Relaxed structures from a DFT study of Ga on Si's site at the Si core of the Frank partial of vacancy type in SiC (P63mc)

They can include metastable forms and reference structures, such as a clean host or a free molecule. Learned potentials proposed many of the starting structures, and made any amorphous part.

The defect in the dipole's cell (C360GaSi359, charge -1), relaxed in r2SCAN:
720
Lattice="15.9459 -19.0004 0.0069 16.0182 19.0004 0.1043 0 0 12.3107" pbc="T T T"
Si 19.472 -8.435 0.046
C 14.193 -6.488 0.05
C 19.459 -6.549 0.059
Si 15.982 -5.931 0.068
Si 21.224 -5.876 0.081
C 16.031 -4.06 0.105
C 21.257 -4.002 0.096
C 10.71 -3.707 0.068
Si 17.799 -3.44 0.111
Si 12.551 -3.337 0.104
Si 21.365 -0.911 0.15
C 8.989 2.862 0.12
Si 21.248 3.991 0.147
C 10.689 5.601 0.117
Si 7.118 5.748 0.067
C 16.011 5.929 0.124
C 21.275 5.854 0.106
Si 12.459 6.372 0.12
Si 17.77 6.571 0.116
C 7.127 7.651 0.065
C 12.472 8.246 0.097
C 17.769 8.464 0.091
Si 10.662 8.679 0.089
Si 15.991 9.078 0.091
C 10.672 10.549 0.068
C 17.875 -1.565 0.151
C 12.693 -1.512 0.188
Si 10.982 -0.871 0.237
Si 16.137 -0.937 0.162
C 16.127 0.929 0.194
Si 14.391 1.548 0.208
Si 19.54 1.552 0.223
C 14.295 3.407 0.163
C 19.492 3.424 0.157
Si 10.734 3.745 0.155
Si 16.033 4.055 0.154
C 11.044 0.916 0.295
C 21.275 0.921 0.305
Si 9.224 1.023 0.398
Si 6.354 0.232 1.223
C 4.491 -0.357 1.344
C 25.254 0.478 1.344
C 7.999 -3.316 1.406
C 2.628 -2.901 1.443
Si 4.455 -2.305 1.417
Si 0.785 0.323 1.423
C 16.78 -16.754 1.468
C 18.616 -14.203 1.519
C 13.232 -14.036 1.499
Si 15.031 -13.487 1.512
Si 20.405 -13.519 1.547
C 15.041 -11.569 1.542
C 9.73 -11.096 1.518
Si 13.286 -10.821 1.536
C 7.945 -8.384 1.501
Si 11.514 -8.146 1.538
C 6.165 -5.673 1.476
Si 7.97 -5.222 1.461
Si 24.235 -1.101 1.539
C 30.89 -0.307 1.536
Si 27.179 0.532 1.477
C 6.348 2.283 1.479
Si 2.662 2.877 1.468
C 20.4 -11.593 1.574
Si 18.609 -10.996 1.562
C 18.596 -9.098 1.581
C 13.265 -8.929 1.555
C 23.922 -8.739 1.601
Si 16.83 -8.457 1.577
Si 22.102 -8.311 1.597
C 16.839 -6.568 1.604
C 22.003 -6.485 1.612
C 11.519 -6.264 1.556
Si 18.61 -5.942 1.614
Si 13.34 -5.832 1.592
Ga 23.845 -5.729 1.6
C 18.649 -4.066 1.643
C 13.399 -3.983 1.639
C 23.855 -3.796 1.597
Si 20.405 -3.409 1.642
Si 9.818 -3.011 1.61
Si 25.51 -2.962 1.593
C 29.11 -2.935 1.566
C 27.364 2.525 1.562
Si 29.185 3.027 1.574
Si 8.038 3.307 1.632
Si 23.877 3.801 1.577
C 8.028 5.214 1.618
C 23.932 5.65 1.588
Si 25.753 6.005 1.601
Si 9.776 6.097 1.647
Si 20.414 6.51 1.643
C 9.796 7.977 1.629
Si 7.981 8.387 1.606
C 15.125 8.42 1.635
C 20.418 8.393 1.621
Si 23.994 8.725 1.608
Si 13.329 8.94 1.631
Si 18.655 9.078 1.625
C 13.323 10.838 1.608
C 18.642 10.976 1.606
Si 11.509 11.294 1.602
Si 22.202 11.417 1.602
Si 16.857 11.633 1.604
C 11.495 13.209 1.589
C 16.843 13.555 1.582
Si 13.21 14.082 1.58
Si 18.638 14.174 1.575
Si 14.967 16.752 1.553
Si 15.185 -3.419 1.65
C 15.279 -1.555 1.699
C 20.496 -1.543 1.683
Si 13.553 -0.917 1.725
Si 18.738 -0.939 1.694
Si 16.96 1.56 1.732
C 11.68 3.318 1.706
C 16.896 3.438 1.696
C 22.091 3.364 1.69
Si 13.411 3.987 1.697
Si 18.641 4.056 1.691
C 13.373 5.837 1.663
C 18.641 5.933 1.658
Si 15.125 6.535 1.659
C 9.951 -1.18 1.805
C 13.57 0.925 1.757
C 18.696 0.928 1.752
Si 11.83 1.505 1.808
Si 22.167 1.517 1.883
C 8.765 -0.069 2.046
C 7.282 -0.559 2.61
Si 24.474 1.276 2.832
Si 7.18 -2.509 2.899
Si 3.564 0.305 2.916
C 14.039 -16.691 3.003
Si 15.871 -16.098 3.012
C 15.912 -14.173 3.046
Si 12.381 -13.296 3.043
Si 8.847 -7.847 3.04
C 8.832 -5.948 3.018
Si 5.312 -4.946 3.006
C 5.346 -3.003 2.966
C 1.716 -0.325 2.952
C 28.058 -0.268 3.039
C 3.585 2.236 2.998
Si 5.403 2.908 3.026
Si 17.712 -13.556 3.062
C 17.716 -11.638 3.093
C 12.383 -11.382 3.07
Si 15.943 -10.969 3.087
Si 21.263 -10.889 3.125
Si 10.637 -10.567 3.06
C 15.934 -9.074 3.109
C 21.246 -9.012 3.136
C 10.6 -8.675 3.07
Si 14.178 -8.365 3.101
Si 19.472 -8.435 3.13
Si 24.807 -8.027 3.149
C 14.193 -6.488 3.128
Si 15.982 -5.931 3.147
Si 21.223 -5.877 3.147
Si 10.661 -5.571 3.095
Si 26.517 -5.284 3.146
C 10.71 -3.707 3.145
Si 23 -3.31 3.125
C 26.5 -3.341 3.131
Si 28.154 -2.342 3.102
C 23.157 -1.396 3.119
Si 29.955 0.354 3.071
C 24.696 3.097 3.096
Si 26.541 3.326 3.111
C 5.382 4.868 3.079
C 26.6 5.25 3.135
Si 7.118 5.748 3.143
Si 23.074 6.331 3.139
C 7.127 7.651 3.142
C 23.076 8.207 3.145
C 10.673 10.549 3.14
C 21.304 10.848 3.143
C 15.976 10.98 3.147
Si 14.174 11.551 3.142
Si 19.538 11.587 3.141
C 14.15 13.492 3.122
C 19.529 13.507 3.119
Si 15.927 14.186 3.117
C 15.903 16.117 3.095
Si 17.725 16.75 3.083
C 19.459 -6.549 3.163
C 24.862 -6.192 3.229
C 16.032 -4.06 3.183
C 21.256 -4.002 3.172
Si 17.799 -3.44 3.188
Si 12.551 -3.337 3.182
C 17.876 -1.565 3.228
Si 16.137 -0.937 3.239
Si 21.364 -0.911 3.23
C 8.989 2.862 3.197
C 14.295 3.408 3.241
C 19.491 3.424 3.235
Si 10.734 3.745 3.232
Si 21.248 3.991 3.225
Si 16.033 4.055 3.232
C 10.689 5.601 3.194
C 16.011 5.929 3.202
C 21.275 5.853 3.184
Si 12.459 6.372 3.197
Si 17.77 6.571 3.194
C 12.472 8.246 3.175
C 17.769 8.464 3.169
Si 10.662 8.679 3.163
Si 21.321 8.958 3.156
Si 15.991 9.078 3.169
C 12.693 -1.512 3.265
Si 10.982 -0.871 3.314
C 16.127 0.929 3.272
Si 14.391 1.548 3.286
Si 19.539 1.552 3.3
C 11.044 0.916 3.373
C 21.272 0.921 3.382
Si 9.224 1.023 3.476
Si 6.354 0.232 4.301
C 4.491 -0.357 4.421
C 25.261 0.466 4.424
C 16.781 -16.754 4.545
Si 7.97 -5.222 4.539
C 7.999 -3.316 4.483
C 2.628 -2.901 4.52
Si 4.456 -2.305 4.494
Si 0.785 0.323 4.501
Si 2.662 2.877 4.546
C 18.616 -14.203 4.597
C 13.232 -14.036 4.577
Si 15.03 -13.488 4.59
Si 20.405 -13.52 4.626
C 15.04 -11.57 4.62
C 9.73 -11.096 4.595
Si 18.607 -10.998 4.64
Si 13.286 -10.821 4.613
C 13.264 -8.929 4.632
C 7.945 -8.384 4.578
Si 11.514 -8.146 4.616
C 11.518 -6.264 4.634
C 6.165 -5.673 4.553
C 29.114 -2.934 4.645
Si 24.23 -1.101 4.617
C 30.891 -0.306 4.613
Si 27.184 0.531 4.556
C 6.348 2.283 4.556
C 27.365 2.524 4.639
Si 14.97 16.753 4.631
C 20.399 -11.595 4.654
C 18.594 -9.1 4.661
C 23.924 -8.754 4.681
Si 16.829 -8.457 4.656
Si 22.12 -8.306 4.671
C 16.835 -6.568 4.686
C 22.118 -6.439 4.687
Si 18.602 -5.939 4.696
Si 13.339 -5.832 4.67
Si 23.878 -5.712 4.682
C 18.646 -4.064 4.722
C 13.399 -3.983 4.716
C 23.843 -3.885 4.676
Si 15.185 -3.419 4.728
Si 20.402 -3.408 4.716
Si 9.818 -3.011 4.687
Si 25.497 -2.978 4.667
Si 29.185 3.027 4.651
Si 8.038 3.307 4.71
Si 23.877 3.802 4.655
C 8.029 5.215 4.696
C 23.932 5.65 4.666
C 13.373 5.838 4.742
C 18.641 5.932 4.736
Si 25.753 6.005 4.678
Si 9.777 6.097 4.724
Si 15.125 6.535 4.737
Si 20.415 6.509 4.721
C 9.798 7.977 4.706
Si 7.981 8.375 4.684
C 15.125 8.421 4.713
C 20.418 8.392 4.699
Si 23.994 8.725 4.686
Si 13.329 8.94 4.708
Si 18.655 9.078 4.703
C 13.322 10.838 4.686
C 18.643 10.977 4.684
Si 11.51 11.299 4.676
Si 22.202 11.417 4.679
Si 16.858 11.633 4.681
C 11.516 13.215 4.675
C 16.843 13.555 4.66
Si 13.222 14.084 4.662
Si 18.638 14.174 4.653
C 15.279 -1.554 4.776
C 20.492 -1.543 4.762
Si 13.553 -0.916 4.802
Si 18.735 -0.939 4.772
C 13.569 0.925 4.835
C 18.696 0.928 4.83
Si 16.96 1.561 4.81
C 11.68 3.319 4.784
C 16.896 3.438 4.774
C 22.092 3.362 4.768
Si 13.411 3.988 4.775
Si 18.641 4.056 4.769
C 9.951 -1.18 4.882
Si 11.83 1.505 4.886
Si 22.168 1.514 4.958
C 8.765 -0.069 5.123
C 7.282 -0.559 5.688
Si 24.479 1.275 5.908
C 5.346 -3.002 6.044
Si 7.18 -2.509 5.977
C 1.717 -0.325 6.03
Si 3.564 0.305 5.994
C 14.039 -16.691 6.081
Si 15.871 -16.098 6.09
C 15.912 -14.173 6.124
Si 17.711 -13.557 6.139
Si 12.381 -13.296 6.121
C 12.382 -11.382 6.148
Si 10.637 -10.567 6.137
C 10.599 -8.676 6.148
Si 8.847 -7.847 6.117
C 8.832 -5.948 6.096
Si 5.313 -4.946 6.084
C 28.059 -0.268 6.117
Si 29.957 0.354 6.149
C 3.585 2.236 6.076
Si 5.403 2.907 6.104
C 17.715 -11.639 6.171
Si 15.942 -10.97 6.165
Si 21.264 -10.885 6.199
C 15.932 -9.075 6.187
C 21.251 -8.999 6.208
Si 14.177 -8.366 6.179
Si 19.474 -8.435 6.204
Si 24.795 -8.036 6.218
C 14.192 -6.488 6.207
C 19.478 -6.548 6.228
C 24.799 -6.166 6.231
Si 15.979 -5.93 6.226
Si 21.239 -5.868 6.226
Si 10.661 -5.571 6.173
Si 26.523 -5.272 6.212
C 21.253 -3.999 6.25
C 10.71 -3.707 6.223
Si 22.993 -3.315 6.21
C 26.494 -3.338 6.206
Si 28.157 -2.338 6.177
C 23.157 -1.416 6.19
C 24.697 3.095 6.172
Si 26.542 3.326 6.188
C 5.382 4.867 6.157
C 26.6 5.25 6.213
Si 7.117 5.746 6.222
Si 23.074 6.331 6.217
C 7.126 7.65 6.221
C 23.076 8.207 6.223
C 17.769 8.463 6.247
Si 10.658 8.683 6.241
Si 21.321 8.958 6.233
Si 15.991 9.078 6.247
C 10.663 10.563 6.22
C 21.305 10.848 6.221
C 15.976 10.98 6.225
Si 14.175 11.551 6.22
Si 19.538 11.587 6.219
C 14.156 13.493 6.203
C 19.53 13.508 6.196
Si 15.931 14.187 6.196
C 15.905 16.117 6.173
Si 17.726 16.75 6.161
C 16.03 -4.059 6.261
Si 17.797 -3.438 6.266
Si 12.55 -3.336 6.259
C 17.874 -1.564 6.306
C 12.693 -1.511 6.343
Si 16.136 -0.936 6.317
Si 21.361 -0.915 6.306
C 16.126 0.929 6.35
C 8.989 2.862 6.275
C 14.295 3.408 6.319
C 19.493 3.423 6.312
Si 10.734 3.745 6.31
Si 21.249 3.991 6.302
Si 16.033 4.056 6.309
C 10.689 5.602 6.272
C 16.011 5.929 6.28
C 21.275 5.853 6.262
Si 12.457 6.375 6.275
Si 17.77 6.571 6.271
C 12.468 8.252 6.252
Si 10.982 -0.871 6.392
Si 14.391 1.549 6.364
Si 19.541 1.55 6.378
C 11.044 0.917 6.45
C 21.277 0.918 6.459
Si 9.224 1.023 6.553
Si 6.355 0.232 7.378
C 4.492 -0.357 7.499
C 25.257 0.463 7.501
C 16.781 -16.754 7.623
C 6.165 -5.673 7.631
Si 7.97 -5.222 7.617
C 7.999 -3.316 7.561
C 2.629 -2.901 7.598
Si 4.456 -2.305 7.572
Si 0.786 0.323 7.579
Si 27.183 0.53 7.633
C 6.349 2.283 7.634
Si 2.662 2.877 7.623
C 18.616 -14.202 7.674
C 13.231 -14.037 7.655
Si 15.03 -13.488 7.667
Si 20.406 -13.519 7.703
C 15.04 -11.57 7.697
C 20.4 -11.591 7.729
C 9.73 -11.096 7.673
Si 18.607 -10.997 7.717
Si 13.285 -10.822 7.691
C 18.596 -9.098 7.736
C 13.263 -8.93 7.71
Si 16.829 -8.457 7.732
C 7.945 -8.384 7.656
Si 11.513 -8.146 7.694
C 11.517 -6.264 7.712
Si 13.337 -5.831 7.747
Si 25.498 -2.979 7.747
C 29.112 -2.935 7.721
Si 24.228 -1.106 7.695
C 30.891 -0.306 7.691
C 27.364 2.523 7.717
Si 29.185 3.026 7.729
Si 23.877 3.801 7.732
C 23.932 5.649 7.743
C 11.501 13.214 7.744
C 16.847 13.555 7.738
Si 13.219 14.085 7.736
Si 18.64 14.174 7.731
Si 14.97 16.753 7.709
C 23.924 -8.749 7.756
Si 22.118 -8.305 7.751
C 16.842 -6.568 7.76
C 22.115 -6.437 7.766
Si 18.611 -5.938 7.77
Si 23.866 -5.707 7.756
C 18.646 -4.064 7.798
C 13.398 -3.983 7.794
C 23.841 -3.885 7.753
Si 15.184 -3.418 7.805
Si 20.4 -3.406 7.798
Si 9.818 -3.011 7.765
C 20.492 -1.543 7.839
Si 18.735 -0.938 7.85
Si 8.039 3.307 7.787
C 22.092 3.362 7.846
Si 18.642 4.055 7.847
C 8.029 5.215 7.774
C 13.372 5.839 7.819
C 18.641 5.932 7.814
Si 25.753 6.005 7.756
Si 9.777 6.098 7.802
Si 15.125 6.536 7.814
Si 20.415 6.509 7.799
C 9.797 7.98 7.784
Si 7.981 8.375 7.761
C 15.124 8.422 7.79
C 20.418 8.392 7.777
Si 23.994 8.726 7.763
Si 13.328 8.941 7.787
Si 18.655 9.078 7.781
C 13.32 10.84 7.763
C 18.643 10.976 7.761
Si 11.509 11.299 7.757
Si 22.202 11.417 7.757
Si 16.859 11.633 7.759
C 15.278 -1.554 7.854
Si 13.552 -0.916 7.88
C 13.569 0.925 7.913
C 18.697 0.928 7.907
Si 16.961 1.561 7.888
C 11.68 3.319 7.861
C 16.896 3.438 7.852
Si 13.411 3.989 7.853
C 9.951 -1.18 7.96
Si 11.83 1.505 7.964
Si 22.168 1.514 8.037
C 8.765 -0.069 8.201
C 7.282 -0.559 8.766
Si 24.478 1.275 8.987
C 5.346 -3.002 9.122
Si 7.18 -2.509 9.055
C 1.717 -0.325 9.108
Si 3.564 0.305 9.071
C 14.039 -16.691 9.159
Si 15.871 -16.098 9.168
C 15.912 -14.173 9.201
Si 17.711 -13.557 9.217
Si 12.381 -13.296 9.199
C 17.715 -11.639 9.248
C 12.382 -11.382 9.225
Si 15.942 -10.97 9.242
Si 10.637 -10.567 9.215
C 10.599 -8.676 9.226
Si 8.847 -7.847 9.195
C 8.832 -5.948 9.174
Si 5.313 -4.946 9.162
C 28.058 -0.269 9.195
Si 29.957 0.354 9.227
C 3.585 2.236 9.154
Si 5.403 2.907 9.181
C 24.697 3.096 9.249
C 5.382 4.867 9.234
C 15.905 16.117 9.25
Si 17.726 16.75 9.238
Si 21.264 -10.885 9.277
C 15.932 -9.075 9.263
C 21.251 -8.999 9.284
Si 14.177 -8.366 9.256
Si 19.474 -8.435 9.282
Si 24.795 -8.036 9.297
C 14.192 -6.488 9.282
C 19.478 -6.548 9.304
C 24.799 -6.166 9.278
Si 15.979 -5.93 9.3
Si 21.239 -5.868 9.312
Si 10.661 -5.571 9.25
Si 26.523 -5.272 9.29
C 16.03 -4.059 9.338
C 21.253 -3.999 9.328
C 10.71 -3.707 9.301
Si 17.797 -3.438 9.344
Si 12.55 -3.336 9.337
Si 22.993 -3.316 9.294
C 26.495 -3.338 9.282
Si 28.156 -2.339 9.255
C 23.157 -1.416 9.264
Si 26.542 3.326 9.267
C 26.6 5.25 9.29
C 10.689 5.602 9.349
Si 7.117 5.746 9.299
C 21.275 5.853 9.339
Si 23.074 6.332 9.294
Si 17.77 6.571 9.349
C 7.126 7.65 9.297
C 23.076 8.207 9.301
C 12.468 8.252 9.33
C 17.769 8.463 9.324
Si 10.658 8.683 9.321
Si 21.321 8.958 9.311
Si 15.991 9.078 9.324
C 10.662 10.563 9.299
C 21.305 10.848 9.298
C 15.976 10.98 9.302
Si 14.175 11.551 9.298
Si 19.538 11.587 9.296
C 14.156 13.493 9.275
C 19.53 13.508 9.274
Si 15.931 14.187 9.271
C 17.874 -1.564 9.384
C 12.692 -1.511 9.421
Si 16.136 -0.936 9.395
Si 21.361 -0.914 9.385
C 16.127 0.929 9.427
Si 14.391 1.549 9.441
C 8.989 2.862 9.353
C 14.295 3.408 9.396
C 19.492 3.423 9.39
Si 10.734 3.745 9.388
Si 21.248 3.991 9.38
Si 16.033 4.056 9.387
C 16.011 5.929 9.357
Si 12.457 6.375 9.353
Si 10.982 -0.871 9.47
C 11.044 0.917 9.528
C 21.277 0.918 9.538
Si 19.542 1.55 9.456
Si 9.224 1.023 9.631
Si 6.354 0.232 10.456
C 7.999 -3.316 10.639
Si 4.456 -2.305 10.65
C 4.491 -0.357 10.577
C 25.258 0.466 10.578
C 16.78 -16.754 10.701
C 13.232 -14.036 10.732
Si 15.03 -13.488 10.745
C 7.945 -8.384 10.734
C 6.165 -5.673 10.709
Si 7.97 -5.222 10.695
C 2.628 -2.901 10.676
Si 0.785 0.323 10.656
Si 27.182 0.531 10.711
C 6.348 2.283 10.712
Si 2.662 2.877 10.701
C 18.616 -14.203 10.752
Si 20.405 -13.52 10.779
C 15.04 -11.57 10.775
C 20.399 -11.595 10.805
C 9.73 -11.096 10.751
Si 18.607 -10.997 10.793
Si 13.286 -10.821 10.769
C 18.594 -9.1 10.812
C 13.264 -8.929 10.787
C 23.924 -8.755 10.831
Si 16.829 -8.457 10.809
Si 22.12 -8.306 10.832
Si 11.514 -8.146 10.771
C 16.835 -6.568 10.833
C 22.119 -6.439 10.845
C 11.518 -6.264 10.789
Si 18.602 -5.938 10.843
Si 13.339 -5.832 10.824
Si 23.879 -5.712 10.829
C 23.843 -3.886 10.829
Si 9.818 -3.011 10.843
Si 25.498 -2.979 10.827
C 29.114 -2.934 10.797
Si 24.23 -1.103 10.771
C 30.891 -0.306 10.769
C 27.364 2.524 10.795
Si 29.185 3.027 10.807
Si 23.876 3.803 10.81
C 23.932 5.651 10.821
Si 25.753 6.006 10.834
Si 7.981 8.375 10.839
Si 23.994 8.725 10.841
C 13.322 10.838 10.84
C 18.643 10.977 10.839
Si 11.51 11.3 10.838
Si 22.202 11.417 10.835
Si 16.858 11.633 10.837
C 11.517 13.216 10.813
C 16.843 13.555 10.815
Si 13.222 14.085 10.809
Si 18.638 14.174 10.809
Si 14.97 16.753 10.786
C 18.646 -4.064 10.875
C 13.398 -3.983 10.872
Si 15.185 -3.419 10.883
Si 20.402 -3.408 10.879
C 15.279 -1.554 10.932
C 20.492 -1.543 10.917
Si 18.736 -0.939 10.928
Si 8.038 3.307 10.865
C 11.68 3.319 10.939
C 16.896 3.438 10.929
C 22.091 3.364 10.923
Si 13.411 3.988 10.93
Si 18.642 4.056 10.924
C 8.029 5.215 10.851
C 13.372 5.838 10.896
C 18.641 5.932 10.891
Si 9.777 6.097 10.88
Si 15.125 6.535 10.892
Si 20.415 6.51 10.876
C 9.798 7.977 10.862
C 15.125 8.421 10.867
C 20.418 8.393 10.854
Si 13.329 8.94 10.865
Si 18.655 9.078 10.858
C 9.951 -1.18 11.038
Si 13.553 -0.916 10.958
C 13.569 0.925 10.99
C 18.697 0.928 10.985
Si 11.83 1.505 11.041
Si 16.961 1.561 10.965
Si 22.169 1.517 11.117
C 8.765 -0.069 11.279
C 7.282 -0.559 11.843
Si 7.18 -2.509 12.132
Si 3.564 0.305 12.149
Si 24.475 1.279 12.065
C 14.039 -16.691 12.236
Si 15.871 -16.098 12.245
Si 5.312 -4.946 12.24
C 5.346 -3.003 12.2
C 1.716 -0.325 12.185
C 3.585 2.236 12.231
C 15.912 -14.173 12.279
Si 17.712 -13.556 12.294
Si 12.381 -13.296 12.276
C 17.716 -11.638 12.326
C 12.383 -11.382 12.303
Si 15.943 -10.969 12.32
Si 10.637 -10.567 12.293
C 15.934 -9.074 12.341
C 10.6 -8.675 12.303
Si 14.178 -8.365 12.334
Si 8.847 -7.847 12.273
C 24.863 -6.191 12.28
C 8.832 -5.948 12.251
Si 10.661 -5.571 12.328
Si 28.154 -2.342 12.331
C 23.159 -1.398 12.334
C 28.057 -0.268 12.272
Si 29.955 0.354 12.305
Si 5.403 2.908 12.259
C 24.697 3.1 12.325
Si 26.542 3.327 12.344
C 5.382 4.868 12.312
C 15.903 16.117 12.328
Si 17.725 16.75 12.316
Si 21.263 -10.888 12.352
C 21.246 -9.011 12.356
Si 24.807 -8.027 12.365
Si 26.518 -5.283 12.355
Si 23.001 -3.31 12.379
C 26.5 -3.341 12.358
C 26.601 5.251 12.368
Si 23.074 6.331 12.372
C 23.076 8.207 12.378
Si 21.321 8.958 12.389
C 21.304 10.848 12.376
C 15.976 10.98 12.379
Si 14.174 11.551 12.376
Si 19.538 11.587 12.374
C 14.15 13.492 12.355
C 19.529 13.507 12.352
Si 15.927 14.186 12.351
